Calculated properties

Formula  Case  Method  Remark  one-third of the trace of the ¹⁷O hyperfine tensor [MHz]  Smallest-magnitude ¹⁷O A-tensor principal component [MHz]  ¹⁷O hyperfine principal value (intermediate in magnitude) [MHz]  Largest-magnitude principal component of the oxygen-17 hyperfine interaction [MHz]
a-InGaZnO4 at a low density of 4.75 g/cm³  O atom (neighbours Ga at 1.84 Å (which has 4 O), Zn at 1.88 Å (3 O), In at 2.12 Å (5 O); 2.65 Å from the defect) at interstitial H (charge 0; as H on metal; nearest metals Zn at 1.6 Å, Ga at 3.5 Å, Ga at 4.1 Å, Ga at 4.2 Å and In at 4.4 Å)  HSE06 on r2SCAN geometries  a learned potential made the glass; this form is never the stable one in HSE06  -38.0  -9.0  -10.0  -96.0